Calculated properties

We ran PBEsol on r²SCAN geometries on one impact of a neutral 5 eV H atom on unpassivated a-Al2O3 (incident along the normal, on a line that passes 0.79 Å from O 0.6 Å below the top and 0.88 Å from Al 1.2 Å below the top, slab at 0 K, at the moment of the greatest force on the projectile) (remark: not checked against measurements; one trajectory, not a mean; a learned potential made the glass) and found that its system potential energy measured from that of the unperturbed target and the free projectile is 3.97 eV.